Computed values

At the LDA level, NiWO4 (Cmmm) (spins alternating (110) planes) shows a net spin moment of 0.00 μ_B/atom.

At the PBEsol+U level, tetragonal CaMnF₄ (I4/mcm) ((001) in-plane biaxial strain of -2.4%) shows a net spin moment of 0.83 μ_B/atom.

At the AM05 level, a sheet of C shows a lowest zone-centre optic mode frequency (negative when imaginary) of 877.5 cm^-1.

According to PBEsol, monoclinic ordered Mg₀.₂₅Zn₀.₇₅Se (Cm) has an average volume per atom of 23.3 Å^3/atom.

According to PBE, SrMg (Pm-3m) (at 2 GPa) has an a-axis lattice constant of 4.066 angstrom, a mass density of 2.765 g/cm³, a nearest-neighbor distance averaged over all atoms of 3.521 angstrom, a minimum first-shell distance around Sr of 3.521 angstrom, a longest Sr bond length in the first coordination shell of 3.521 angstrom and a volumetric change of -8.230 %.

At the MACE-MPA-0 (machine-learned potential) level, tetragonal GeSi₂N₄ (I4̄2d) shows an average volume per atom of 10.4 Å^3/atom.

At the r2SCAN level, tetragonal ordered PbS₀.₅Se₀.₅ (P4/mmm) (under an applied pressure of 1 GPa) shows a volumetric change of -1.749 %.

At the GFN1-xTB (tight binding) level, rhombohedral ordered CoGe₀.₂₅Si₀.₇₅ (R3) ((101̄0) in-plane biaxial strain of -1.2%) shows an energy difference ΔE with respect to the unstrained lattice of 3.012 meV per atom and an avg. in-plane stress (+ = tension) of -3.556 GPa.

At the PBEsol level, a freestanding sheet of MoReSe₄ (lattice parameters set to MoReS₄ values) shows an average DOS within approximately ±0.2 eV of the Fermi level of 0.378 states/eV per atom.

At the PBEsol level, orthorhombic TaNbAsP (Pmm2) ((001) in-plane biaxial strain of -0.75%) (remark: doubtful) shows an average DOS within approximately ±0.2 eV of the Fermi level of 0.117 states/eV per atom.

According to LDA, hexagonal TaC₂ (P6/mmm) has an average volume per atom of 8.6 Å^3/atom.

According to PBE, cubic GdPtHgCd (F4̄3m) has an average volume per atom of 21.8 Å^3/atom.